First-principles data

Calculations on the 11 O atoms (those within 4 Å of the defect) at an O vacancy (charge +2; the missing O was bonded to 2 In and 2 Ga; nearest metals Ga at 2.2 Å, Ga at 2.3 Å, In at 2.3 Å, In at 2.4 Å and Ga at 3.6 Å) in a-In-Ga-O (cation ratio In:Ga = 3:1) with r2SCAN meta-GGA (remark: not checked against measurements; a learned potential made the glass; without the cell's charged background, about 0.2 eV higher per unit of positive charge) yield a mean initial-state O 1s binding-energy shift (relative to the same atoms without the defect) of 0.32 eV. Calculations on $\mathrm{Sn_{Os}}$ in OsAl (Pm-3m) (element-rich limits at μ$_i$ = μ$_i$(pure element) or where a vacancy formation energy reaches zero, other compounds neglected) with RPBE on r²SCAN geometries (remark: not checked against measurements) yield a solution energy (Os-rich, Sn from bulk Sn) of 1.37 eV and a solution energy (Al-rich, Sn from bulk Sn) of 0.65 eV. Calculations on the $\mathrm{Ga_{Al}}$–$\mathrm{V_{O}}$ center in α-Al$_2$O$_3$ (charge +1, spin 1/2, about C1 symmetry, nucleus: Al with 5 O at 1.83 to 1.94 Å, 3.3 Å from the atom with the most spin) with HSE06 hybrid DFT (remark: this charge is never the stable one; the isotropic part lacks core polarization) yield an isotropic ²⁷Al hyperfine coupling a of 69.4 MHz and an axial ²⁷Al hyperfine coupling b (A∥ = a + 2b) of 8.36 MHz. Calculations on rhenium impurity atoms dissolved in Mo$_3$Al (Pm-3n) (element-rich limits at μ$_i$ = μ$_i$(pure element) or where a vacancy formation energy reaches zero, other compounds neglected) with PBEsol on r²SCAN geometries (remark: the same calculation in r2SCAN missed its lab check; this route is in doubt) yield an equilibrium activation energy of diffusion by Mo vacancies, from its most stable site (Mo-rich) of 6.73 eV and an equilibrium activation energy of diffusion by Mo vacancies, from its most stable site (Al-rich) of 6.41 eV. Calculations on diffusion of the Ti vacancy along the coincidence interface of C54 TiSi2(001) with Si-terminated 3C-SiC(111) (supercell of 3:7 surface unit cells, 10.7° in-plane rotation, 1.6% and 1% strain applied to SiC, indexed with a < b < c) with r2SCAN meta-GGA (remark: this method missed its lab check; an idealized interface) yield a segregation energy from the same defect in bulk TiSi2 (negative if bound) of -2.17 eV. With r2SCAN meta-GGA, we obtain for the $\mathrm{Cl_{O}}$–$\mathrm{Mg_{Zr}}$ center in monoclinic ZrO$_2$ (P2$_1$/c) (charge state -1, at the O site coordinated by 3 Zr at 2.05–2.16 Å) (remark: such values missed their lab check, which had only other elements) an initial-state Zr 3d binding-energy shift from the perfect crystal (one atom 3.2 Å from the defect's centre, the lower in value of 2 sorts there) of -0.31 eV, an initial-state Zr 3d binding-energy shift from the perfect crystal (one atom 3.2 Å from the defect's centre, the higher in value of 2 sorts there) of -0.12 eV, an initial-state Zr 3d binding-energy shift from the perfect crystal (one atom 3.5 Å from the defect's centre) of -0.06 eV, an initial-state Zr 3d binding-energy shift from the perfect crystal (one atom 4.0 Å from the defect's centre) of -0.37 eV and an initial-state Zr 3d binding-energy shift from the perfect crystal (one atom 4.2 Å from the defect's centre) of -0.28 eV. Calculations on Mn on In's site in bixbyite In2O3 (Ia-3) (on the In site with 6 O neighbours at a mean 2.18 Å, net spin 3 μB at charge +1 and 4 μB at charge 0, in a metastable form at charge 0) with HSE06 + one-dimensional multiphonon theory (remark: other routes probably dominate; depends on where the coupling is taken; such values missed their lab check badly, and real capture can be far faster) yield a direct multiphonon capture cross-section at 300 K (electron capture at charge +1) of 2.5e-16 cm², a direct multiphonon capture cross-section at 150 K (electron capture at charge +1) of 2.1e-16 cm², a direct multiphonon capture cross-section at 450 K (electron capture at charge +1) of 2.9e-16 cm², a direct multiphonon capture coefficient at 300 K (electron capture at charge +1) of 6.4e-09 cm³/s and an activation energy of the capture cross-section near 300 K (electron capture at charge +1) of 0.01 eV. Calculations on an O atom (in C4H10O2Sb; bonded to C and Sb; one of 2 alike) of the adsorbed product of the step Si-H* + Sb(OEt)3 → Si-Sb(OEt)2* + EtOH on H–Si(100)(2×1) with one Si–H bond per dimer atom (θ = 0.85 nm⁻²) with r²SCAN on r²SCAN+rVV10 geometries (remark: the product may have lower forms; less sure, as electrons probably drifted into a level that the hole pulls down) yield a Bader charge of O (with the core hole, counting its charge) of -0.72 e and an adsorbate's gain of Bader electrons with the core hole (which overstates the charge transfer) of 0.31. Calculations on the band of the Al-N stretch of NH2 bonded to Al and Mo (mixed with the wag of NH2 bonded to Al; 2 modes per cell) at the reacting site after the step N-H* + MoO2Cl2 → N-MoO2Cl* + HCl on AlN(10-10) surface with each top-layer Al capped by one NH$_2$ and each top-layer N by one H (slab model with a cell area of 0.9 nm²) with DFT (PBEsol) (remark: the product may have lower forms) yield a mean length of the stretching bonds of 1.911 Å. With PBEsol on r²SCAN geometries, we obtain for densified a-SiO$_2$ with one extra La atom (q = +1, midgap Fermi level, mean over the most stable site in each supercell) (remark: not checked against measurements; the glass is a bond-switching model) a solution energy (against bulk La) of -1.62 eV and a solution energy (against a free La atom) of -6.36 eV. With r2SCAN meta-GGA, we obtain for an O atom (bonded to 1 Ga and 3 Zn at 1.92 to 2.01 Å) in a-InGaZnO (In:Ga:Zn = 1:2:1) (pristine structure from quench run 5) (remark: such values missed their lab check; a learned potential made the glass) a quadrupole coupling C_Q of ¹⁷O of 2.32 MHz and a field-gradient asymmetry η of 0.67. Calculations on a bilayer of GaSe-type Ga2SSe (Se-Ga-Ga-S from the bottom) on GaSe midway between AbbA BaaB and AbbA CbbC stacking (stacking notation starts at the bottom, capitals mark anions, common in-plane lattice imposed on the layers) with HSE06-D3(BJ) on r²SCAN+rVV10 geometries (remark: not checked against measurements; sensitive to the layer spacing, which this method didn't relax) yield an energy relative to AbbA BaaB stacking of 18.33 meV per unit cell. Calculations on the SiC (100) surface (F-43m) (asymmetric Si/C-terminated (1×1) slab, 19.6 Å thick, cut across a 1.09 Å interlayer gap and relaxed) with r2SCAN meta-GGA (remark: may depend on the slab's thickness) yield a work function (on the side cut with Si outermost) of 5.62 eV and a work function (on the side cut with C outermost) of 5.73 eV. Calculations on randomly distributed S_Si substitutional defects in NiSi (Pnma) (3.1 defects per 100 lattice sites, i.e. 6% of the Si sublattice, static lattice, directionally averaged) with r²SCAN + Kubo-Greenwood on PBEsol geometries yield a residual resistivity of 37.8 μΩ cm and a residual resistivity per defect concentration of 12 μΩ cm per % of sites. With r²SCAN+rVV10, we obtain for the band of the skeletal bend at N bonded to two C and two W (mixed with the antisymmetric W-N stretch of N bonded to two C and two W; the 2nd highest in wavenumber of 3 such; one mode per cell) at the reacting site after the step SiMe3(NMe2) → SiMe3* + NMe2* on pristine W(110) slab (slab model with a cell area of 1.1 nm²) (remark: the product may have lower forms) a share of the named motion in the band of 42 %. With r2SCAN meta-GGA, we obtain for a Ga atom (neighbours O at 1.87, 1.87, 1.87 and 1.99 Å; H at 1.78 Å; nearest metal In at 3.00 Å; 1.78 Å from the defect) at interstitial H (charge -1; as H on metal; nearest metals Ga at 1.8 Å, In at 2.0 Å, In at 2.7 Å, Ga at 3.2 Å and In at 3.4 Å) in a-In-Ga-O (cation ratio In:Ga = 1:2) (remark: not checked against measurements; a learned potential made the glass; usually not the lowest form at this charge; without the cell's charged background, about 0.2 eV higher per unit of positive charge; with the core hole its sign may differ) an initial-state Ga 1s binding-energy shift (relative to its element's mean in the defect-free film) of -0.04 eV and an initial-state Ga 1s binding-energy shift (relative to the same atom without the defect) of -0.44 eV. Calculations on *Hf(NH$_3$)I$_3$ → *Hf(NH$_2$)I$_3$ + *H on the Hf/N-terminated HfN(100) facet with r²SCAN+rVV10//rev-vdW-DF2 (remark: the same calculation in rev-vdW-DF2 missed its lab check; the barrier may be too low, as DFT didn't follow the whole path) yield an activation barrier from the adsorbed reactant of 0.36 eV. Calculations on the transition state of the gas-phase ligand exchange Ti(N(CH3)2)4 + SiH2I2 → Ti(N(CH3)2)3I + SiH2IN(CH3)2 (singlet path) with ωB97X-D3(BJ) yield a Si-N distance (forming bond) of 1.89 Å and a Si-N Mayer bond order (forming bond) of 0.75. Calculations on the intermediate in aqueous HF cleavage of the Ti-N bond of TiF$_3$-NH$_2$, a cluster model of an oxidised Ti nitride surface (3 further explicit waters, etchant at 1 mol/L, a path on which the metal first binds the new group; at this point: with the bond whole and a new group other than water on the metal) with B3LYP-D4/C-PCM yield a Ti-N distance (bond to the leaving group) of 2.221 Å, a Ti-O distance (new bond) of 2.115 Å and an angle between the new bond and the bond to the leaving group of 85 degrees. Calculations on O vacancy decorated with 2 H atoms near the amorphous SiO$_2$/amorphous InGaZnO$_4$ interface (depth in a-InGaZnO$_4$ = 3.1 Å, relative to interface 2) with HSE06 hybrid DFT (remark: one site in one model; the passivant doesn't stay bonded at the defect) yield a net spin moment (charge state +4) of 0.00 μB. Calculations on isolated Ag adatom on an unsupported 1T-HfS$_2$ monolayer with rev-vdW-DF2 (remark: a shallow level, mostly set by the cell's size; depends on the cell's size; such values missed their lab check) yield a transition level above valence band (+1/0) of 1.00 eV, a transition level below conduction band (+1/0) of 0.22 eV and a transition level relative to the vacuum level (+1/0) of -5.52 eV. Calculations on an O atom (bonded to 2 In, 1 Ga and 1 Zn at 1.86 to 2.53 Å) in amorphous In-Ga-Zn oxide (In:Ga:Zn = 3:1:1) (defect-free, quenched sample 7) with r2SCAN meta-GGA (remark: such values missed their lab check; a learned potential made the glass) yield a quadrupole coupling C_Q of ¹⁷O of 2.24 MHz and a field-gradient asymmetry η of 0.64. Calculations on an O vacancy near the interface of nitrided SiO2 on 4H-SiC(11-20) (site in the amorphous SiO$_2$ film, 5.3 Å off interface 1, CN = 2 (Si)) with TASK (remark: one site in one model; shallow levels aren't counted) yield a stable charge across the gap of 4H-SiC of 0.00 e. Calculations on surface Mo–N(CH$_3$)$_2$ bond scission, Mo(N(CH$_3$)$_2$)4* → Mo(N(CH$_3$)$_2$)3* + N(CH$_3$)$_2$*, on Mo(321) with 5.4 preadsorbed Si per nm² (periodic surface cell of 1.67 square nanometres) with harmonic transition-state theory on RPBE//rev-vdW-DF2 (remark: the barrier may be too high, as the path starts above the reactants' lowest state; only an estimate, as no saddle converged; may be too fast, as any rise to the separated fragments isn't counted) yield a log10 of the reaction probability per collision from the gas (300 °C) of -16.2. With rev-vdW-DF2, we obtain for the reaction TiCpCl* → Ti(Cp)* + Cl* on Si/Ti-terminated Ti5Si3(0001) (remark: this method missed its lab check; the program warned about an electronic state) an activation barrier from the adsorbed reactant of 0.44 eV. With r²SCAN+rVV10, we obtain for the etch step (*Ge)2Ge(OH)2 + HF(g) → (*Ge)GeF(OH)2 + *GeH (HF breaking the Ge-Ge back bond; once the site has reacted with 1 H2O) on Ge(100)-2×1 with the dangling bond of every dimer atom saturated by one H (lateral cell size: 1.28 nm²) (remark: this method missed its lab check on barriers) an activation barrier (from the adsorbed state) of 1.88 eV, a transition-state energy (relative to the separated reactants) of 1.27 eV and a reverse barrier of 1.47 eV. With DFT-LDA, we obtain for wurtzite AlN co-doped with Zn (16.7% of cation sites) and Zr (16.7% of cation sites) ((0001) film, -3% biaxial strain, Al$_{32}$Zn$_8$Zr$_8$N$_{48}$ SQS cell, homogeneous polarization switching via the h-BN-like structure) (remark: not checked against measurements) a switching barrier of 487.5 meV per formula unit, an energy of the reversed state relative to the start, with the dopants left in place of -7.3 meV per formula unit and a spontaneous polarization (half the charge switched along c) of 137.5 μC/cm². With r²SCAN+rVV10, we obtain for a shorted capacitor of wurtzite Ga0.67Sc0.33N (0001) between Rh-ended RhAl(001) electrodes (8 cation planes thick, ordered alloy with zigzag chains of the rarer cation, CsCl-type RhAl strained to fit the film, abrupt single-domain model, at the interface that the polarization points toward) (remark: not checked against measurements) a distance from the film's outermost cations to the electrode's first plane of 2.06 Å, a buckling of the electrode's first plane of 0.16 Å, a Bader charge of the nearer half of the electrode of -2.48 e/nm², a mean Bader charge of the film's outermost N of -1.62 e and a greatest height of the film's N beyond its outermost cations of -0.36 Å. With r2SCAN meta-GGA, we obtain for the $\mathrm{Si_{Ga}}$–$\mathrm{Zn_{Ga}}$ center in GaP (charge 0, atom: Zn with 4 P at 2.34 to 2.39 Å, part of the defect) a Bader charge of Zn (ground state) of 0.63 e. Calculations on Ni$_2$Al$_3$ (P-3m1) (D5₁₃, shear plane (10-11), shear direction [-12-10], other five stress components held at zero) with DFT (PBEsol) (remark: the indices depend on the axes' setting, which may be turned 180° about c from the usual one) yield a true shear stress (at 21% shear strain) of 14.9 GPa, a true shear stress (at 24.5% shear strain) of 15.7 GPa, a true shear stress (at 26.4% shear strain) of 15.9 GPa, a true shear stress (at 28% shear strain) of 15.8 GPa, a true shear stress (at 29.8% shear strain) of 15.4 GPa and a true shear stress (at 31.5% shear strain) of 14.6 GPa. Calculations on a Ga atom (bonded to 5 O; 2.60 Å from the defect) at interstitial H (charge +1; as a hydroxyl; nearest metals Zn at 2.4 Å, Ga at 2.4 Å, Zn at 2.4 Å, Ga at 2.6 Å and Zn at 3.0 Å) in a-Ga-Zn-O (cation ratio Ga:Zn = 1:1) with r2SCAN meta-GGA (remark: such values missed their lab check; a learned potential made the glass; the sign means little, as η is near 1) yield a quadrupole coupling C_Q of ⁷¹Ga of -12.7 MHz and a field-gradient asymmetry η of 0.90. With PW6B95-D3(BJ)//ωB97X-D3(BJ), we obtain for the reactant complex (RC) of the oxidative addition Pt(PF$_3$)$_3$(g) + CH$_3$CH$_2$I(g) → Pt(C$_2$H$_5$)I(PF$_3$)$_3$(g) (multiplicity: singlet) (remark: not checked against measurements) an enthalpy at 298 K relative to the separated reactants of -46.1 kJ/mol.